Simulation summary

Within DFT-r2SCAN, Yb2TiS4 [Cmmm, no. 65] is found to have a crystal density of 5.48 g/cm3, an E_compound − E_competing phases of -31 meV atom⁻¹, an atomization energy per atom of 5.02 eV atom⁻¹ and a density of states at the Fermi level of 0.93 per eV per atom.